Formula  Space group  Case  Method  Remark  Result
F$_6$PdSr  Fm$\bar{3}$m, no. 225  -  SevenNet-0 (machine-learned potential)  -  formation enthalpy -2.23 eV per atom
AlIn$_2$N$_4$Sc  C2/m, no. 12  -  PET-OMat-S+D3(BJ) (machine-learned potential)  -  Hill shear modulus 113.2 GPa; Young's modulus (Voigt–Reuss–Hill average) 284.8 GPa; Poisson's ratio (Hill) 0.258; longitudinal acoustic velocity (polycrystalline average) 7.248 km/s; polycrystalline shear wave velocity 4.139 km/s; Debye temperature (elastic) 611.4 K
AlAsGa$_3$N$_3$  Cm, no. 8  -  DFT-PBEsol  -  V/N 13.6 Å3/atom
Zr3Pd4Sb4  I-42m  -  DFT-HSE06  -  calculated energy band gap 0.95 eV
Sc$_2$SeTe  P$\bar{6}$m2, no. 187  ε = +4.5% along [0001], all other strain components zero  rSCAN  -  average DOS within approximately ±0.2 eV of the Fermi level 0.760 states/eV per atom; mean Fermi velocity ⟨v$_F$⟩ 2.886 10⁵ m/s; E(ε) − E(0) 18.09 meV/atom; uniaxial stress (tension positive) 5.500 GPa
Mn2CoAl  P4mm  -  DFT-HSE06  doubtful: it relaxed to a cell whose proportions differ from the given one's by over 8%  formation enthalpy -0.18 eV per atom
Ag$_2$Br$_2$Cl$_2$Hg  C2, no. 5  -  SCAN  doubtful: it includes the strain energy of another functional's geometry  formation enthalpy -0.56 eV per atom
N$_4$Sc$_2$SnZn  I$\bar{4}$, no. 82  -  MS0  -  V/N 14.2 Å3/atom